Simulation summary

When tetragonal NaLaTi₂O₆ (space group I4̄2m) (uniaxial [001] strain of -0.75%) is calculated with GGA-PBE, the energy relative to the unstrained cell is 0.535 meV/atom and the uniaxial stress, positive in tension is -1.969 GPa. When PdSe (space group P63/mmc) (-1% uniaxial strain along [0001]) is calculated with PET-OMAD-S (machine-learned potential), the energy relative to the unstrained cell is 0.566 meV/atom and the uniaxial stress, positive in tension is -1.058 GPa. When monoclinic IrCo₅ (space group C2/m) (uniaxially strained by +1.5% along [100], zero transverse strain) is calculated with SevenNet-0 (machine-learned potential), the energy relative to the unstrained cell is 2.583 meV/atom and the uniaxial stress, positive in tension is 4.728 GPa. We ran GGA-PBEsol on NaCl-type LiI (-3% biaxial strain parallel to (001), zero out-of-plane strain) and found that its energy relative to the unstrained cell is 9.461 meV/atom and its mean in-plane stress, positive in tension is -2.056 GPa. We ran GFN1-xTB (tight binding) on monoclinic Co₂Ni₂GeSi₃ (space group Pm) (-3% biaxial strain parallel to (100)) and found that its energy relative to the unstrained cell is 8.994 meV/atom and its mean in-plane stress, positive in tension is -3.965 GPa. When trigonal In₃Al₃N₄As₂ (space group P3m1) (+1.5% biaxial strain parallel to (0001)) is calculated with MACE-MPA-0 (machine-learned potential), the energy relative to the unstrained cell is 3.793 meV/atom and the mean in-plane stress, positive in tension is 2.296 GPa. We ran MACE-MPA-0 (machine-learned potential) on cubic LiAlH₄ (space group P4̄3m) (+1.5% biaxial strain parallel to (110), zero out-of-plane strain) and found that its energy relative to the unstrained cell is 0.561 meV/atom and its mean in-plane stress, positive in tension is 0.527 GPa. When a sheet of WMoS4 (+1% biaxial strain in its plane) is calculated with GFN1-xTB (tight binding), the energy relative to the unstrained cell is 2.296 meV/atom and the mean in-plane stress, positive in tension is 1.184 N/m. When tetragonal Tl₂Ba₂CuO₆ (uniaxially strained by +4.5% along [110], zero transverse strain) is calculated with PET-MAD-S 1.6 (machine-learned potential), the energy relative to the unstrained cell is 12.75 meV/atom and the uniaxial stress, positive in tension is 5.302 GPa. We ran PET-OMAD-S (machine-learned potential) on beta-Nb2N (space group P-31m) (+2.4% biaxial strain in the (0001) plane, other dimensions held) and found that its energy relative to the unstrained cell is 22.61 meV/atom and its mean in-plane stress, positive in tension is 10.86 GPa. We ran PET-MAD-S 1.6 (machine-learned potential) on hexagonal Be (space group P6₃/mmc) (+1.6% biaxial strain parallel to (0001)) and found that its energy relative to the unstrained cell is 4.052 meV/atom and its mean in-plane stress, positive in tension is 4.992 GPa. We ran PET-MAD-S 1.6+D3(BJ) (machine-learned potential) on monoclinic ordered InSe₀.₇₅S₀.₂₅ (space group Cm) (+1.5% biaxial strain parallel to (100)) and found that its energy relative to the unstrained cell is 3.740 meV/atom and its mean in-plane stress, positive in tension is 1.290 GPa. We ran GGA-PBE on GeSi4 (space group Cm) (+1% biaxial strain in the (100) plane, other dimensions held) and found that its energy relative to the unstrained cell is 2.672 meV/atom and its mean in-plane stress, positive in tension is 2.003 GPa. When rhombohedral ordered Ga₀.₅Al₀.₅Sb (space group R3m) (-1% biaxial strain parallel to (0001)) is calculated with PET-OMAD-S+D3(BJ) (machine-learned potential), the energy relative to the unstrained cell is 2.096 meV/atom and the mean in-plane stress, positive in tension is -1.205 GPa. When Sn4SSeTe2 (space group Pm) (+0.8% biaxial strain in the (001) plane) is calculated with LDA, the energy relative to the unstrained cell is 0.551 meV/atom and the mean in-plane stress, positive in tension is 0.442 GPa. We ran MACE-MPA-0 (machine-learned potential) on InGaAl2P4 (space group R3m) (+1.5% biaxial strain in the (10-10) plane) and found that its energy relative to the unstrained cell is 4.848 meV/atom and its mean in-plane stress, positive in tension is 2.312 GPa.